Computed values

When La2O(CN2)2 (C2/c, no. 15) is calculated with r²SCAN, the field gradient Vzz (La) is -12.7 ×10²¹ V/m², the field gradient's asymmetry (La) is 0.81, the quadrupole coupling size (La) is 63.2 MHz, the highest NQR line (La) is 12.6 MHz, the field gradient Vzz (C) is -4.09 ×10²¹ V/m² and the field gradient's asymmetry (C) is 0.07.